Formula & Space group & System & Functional & Remark & Result \\
\hline
UCo$_2$Ge$_2$ & I4/mmm, No. 139 & biaxially strained by +1.6% in the (001) plane & SevenNet-l3i5 (machine-learned potential) & - & strain-induced change in total energy 3.647 meV atom⁻¹; direction-averaged in-plane stress σ$_{ip}$ (positive for tension) 2.340 GPa \\
BeHg$_4$Te$_5$ & I$\bar{4}$, No. 82 & (001)-plane biaxial strain: +2.4%, cell clamped out of plane & PBEsol & - & strain-induced change in total energy 10.06 meV atom⁻¹; direction-averaged in-plane stress σ$_{ip}$ (positive for tension) 2.037 GPa \\
Be2Cd3SSe4 & I-4m2 & -3% biaxial strain in the (001) plane & PET-OMat-S+D3(BJ) (machine-learned potential) & - & strain-induced change in total energy 9.164 meV atom⁻¹; direction-averaged in-plane stress σ$_{ip}$ (positive for tension) -2.248 GPa \\
AgAlGeS$_4$ & I$\bar{4}$, No. 82 & [001] axis strained uniaxially by +1% & PET-OMAD-S+D3(BJ) (machine-learned potential) & - & strain-induced change in total energy 0.218 meV atom⁻¹; longitudinal stress in uniaxial tension (+) or compression (−) 0.331 GPa \\
CdHgS$_2$ & R3m, No. 160 & biaxially strained by +1.5% in the (10$\bar{1}$0) plane & rev-vdW-DF2 & - & strain-induced change in total energy 2.225 meV atom⁻¹; direction-averaged in-plane stress σ$_{ip}$ (positive for tension) 1.009 GPa \\
MgHg$_5$Te$_6$ & P3m1, No. 156 & [11$\bar{2}$0] axis strained uniaxially by +0.5% & r2SCAN & - & strain-induced change in total energy 0.079 meV atom⁻¹; longitudinal stress in uniaxial tension (+) or compression (−) 0.160 GPa \\
AuCuZn2 & Pmmn & -2.4% biaxial strain in the (001) plane, other dimensions held & PET-OMat-S (machine-learned potential) & - & strain-induced change in total energy 13.41 meV atom⁻¹; direction-averaged in-plane stress σ$_{ip}$ (positive for tension) -6.617 GPa \\
MnFe$_2$Co$_4$Pt$_2$ & P3m1, No. 156 & biaxially strained by +2% in the (0001) plane & MACE-MPA-0 (machine-learned potential) & - & strain-induced change in total energy 9.785 meV atom⁻¹; direction-averaged in-plane stress σ$_{ip}$ (positive for tension) 5.877 GPa \\
Ba3Ni2O6 & I4/mmm & -2.4% biaxial strain in the (100) plane & PBEsol & doubtful: two programs disagree under PBEsol & strain-induced change in total energy 7.359 meV atom⁻¹ \\
Ti2Ir & Fd-3m & +2.4% biaxial strain in the (111) plane & PET-OMAD-S (machine-learned potential) & - & strain-induced change in total energy 11.89 meV atom⁻¹; direction-averaged in-plane stress σ$_{ip}$ (positive for tension) 4.867 GPa \\
Ta$_2$Ni$_3$ & P4/nmm, No. 129 & biaxially strained by +0.5% in the (001) plane & EAM (force field) & doubtful: it relaxed to a cell whose proportions differ from the given one's by over 8% & strain-induced change in total energy 0.220 meV atom⁻¹; direction-averaged in-plane stress σ$_{ip}$ (positive for tension) 0.558 GPa \\
Bi$_2$O$_2$ClBr & - & 2D sheet, in-plane strain: +2%, biaxial & SevenNet-l3i5+D3(BJ) (machine-learned potential) & - & strain-induced change in total energy 7.349 meV atom⁻¹; avg. in-plane σ$_{2D}$ (tension > 0) 2.232 N/m \\
TaNb$_5$Mo$_6$ & Immm, No. 71 & biaxially strained by +3% in the (100) plane & SevenNet-0 (machine-learned potential) & - & strain-induced change in total energy 16.49 meV atom⁻¹; direction-averaged in-plane stress σ$_{ip}$ (positive for tension) 5.239 GPa \\
K$_3$Na$_2$AuO$_2$Te & P$\bar{4}$m2, No. 115 & biaxially strained by +1% in the (001) plane & MACE-MPA-0 (machine-learned potential) & - & strain-induced change in total energy 0.802 meV atom⁻¹; direction-averaged in-plane stress σ$_{ip}$ (positive for tension) 0.456 GPa \\
Fr$_2$ZnCdAs$_2$ & P$\bar{6}$m2, No. 187 & biaxially strained by +1.5% in the (0001) plane & r²SCAN+D4+SOC & - & strain-induced change in total energy 4.454 meV atom⁻¹; direction-averaged in-plane stress σ$_{ip}$ (positive for tension) 1.371 GPa \\
Ca$_4$ZnO$_5$ & I4, No. 79 & biaxially strained by +1% in the (001) plane & MACE-MPA-0 (machine-learned potential) & - & strain-induced change in total energy 1.810 meV atom⁻¹; direction-averaged in-plane stress σ$_{ip}$ (positive for tension) 2.109 GPa \\
Ba$_3$FeTa$_2$O$_9$ & P$\bar{3}$m1, No. 164 & (0001)-plane biaxial strain: +3%, cell clamped out of plane & CHGNet 0.3.0 (machine-learned potential) & - & strain-induced change in total energy 20.97 meV atom⁻¹; direction-averaged in-plane stress σ$_{ip}$ (positive for tension) 7.487 GPa \\
Ruddlesden-Popper Sr$_2$SnO$_4$ & I4/mmm, No. 139 & [110] axis strained uniaxially by -1% & r2SCAN & - & strain-induced change in total energy 0.857 meV atom⁻¹; longitudinal stress in uniaxial tension (+) or compression (−) -1.673 GPa \\
W$_3$Pd$_2$ & I4/mmm, No. 139 & biaxially strained by +2% in the (110) plane & HSE06 & doubtful & strain-induced change in total energy 5.797 meV atom⁻¹ \\
CsUTiTe5 & Pmma & +2.4% biaxial strain in the (001) plane & PBEsol & doubtful & strain-induced change in total energy 6.886 meV atom⁻¹ \\
Zr$_5$TaGe$_4$ & P4/m, No. 83 & (001)-plane biaxial strain: +2%, cell clamped out of plane & PET-OMAD-S (machine-learned potential) & - & strain-induced change in total energy 13.58 meV atom⁻¹; direction-averaged in-plane stress σ$_{ip}$ (positive for tension) 5.648 GPa \\
rhombohedral KNbO3 & R3m & +2% biaxial strain in the (10-10) plane & PBEsol & - & strain-induced change in total energy 5.811 meV atom⁻¹; direction-averaged in-plane stress σ$_{ip}$ (positive for tension) 3.815 GPa \\
ScZrP$_2$ & R$\bar{3}$m, No. 166 & [0001] axis strained uniaxially by +1.2% & PET-MAD-S 1.6 (machine-learned potential) & - & strain-induced change in total energy 0.874 meV atom⁻¹; longitudinal stress in uniaxial tension (+) or compression (−) 1.299 GPa \\
anatase TiO$_2$ & - & (001)-plane biaxial strain: -3%, cell clamped out of plane & GFN1-xTB (tight binding) & - & strain-induced change in total energy 23.43 meV atom⁻¹; direction-averaged in-plane stress σ$_{ip}$ (positive for tension) -13.40 GPa \\
Ge$_7$Si & P$\bar{4}$m2, No. 115 & [100] axis strained uniaxially by +1% & GFN1-xTB (tight binding) & - & strain-induced change in total energy 0.637 meV atom⁻¹; longitudinal stress in uniaxial tension (+) or compression (−) 0.835 GPa \\
Ga$_3$BP$_2$Sb$_2$ & Cm, No. 8 & shear strain of +4.5% between the [100] and [010] directions & SevenNet-l3i5 (machine-learned potential) & - & strain-induced change in total energy 4.319 meV atom⁻¹; shear stress τ 1.396 GPa \\
NaMg$_2$AlSeS$_3$ & Cm, No. 8 & biaxially strained by +2% in the (010) plane & r2SCAN & - & strain-induced change in total energy 3.465 meV atom⁻¹; direction-averaged in-plane stress σ$_{ip}$ (positive for tension) 1.231 GPa \\
Pd3Zn2In & P4/mmm & -2.4% uniaxial strain along [100] & PET-MAD-S 1.6 (machine-learned potential) & - & strain-induced change in total energy 1.419 meV atom⁻¹; longitudinal stress in uniaxial tension (+) or compression (−) -1.357 GPa \\
BeHg$_4$Se$_5$ & I$\bar{4}$, No. 82 & biaxially strained by +0.8% in the (100) plane & PET-OMat-S (machine-learned potential) & - & strain-induced change in total energy 0.649 meV atom⁻¹; direction-averaged in-plane stress σ$_{ip}$ (positive for tension) 0.464 GPa \\
IrAuS4 & P2/m & +1.5% biaxial strain in the (001) plane & r2SCAN & - & strain-induced change in total energy 5.326 meV atom⁻¹; direction-averaged in-plane stress σ$_{ip}$ (positive for tension) 2.933 GPa \\
Hg$_3$HfSe$_2$Br$_6$ & P2$_1$/c, No. 14 & shear strain of +1.12% between the [100] and [010] directions & PET-OMAD-S (machine-learned potential) & - & strain-induced change in total energy 0.130 meV atom⁻¹; shear stress τ 0.130 GPa \\
CrCo$_7$ & P4/mmm, No. 123 & biaxially strained by -3% in the (001) plane & r2SCAN & doubtful & strain-induced change in total energy 14.38 meV atom⁻¹; direction-averaged in-plane stress σ$_{ip}$ (positive for tension) -7.739 GPa \\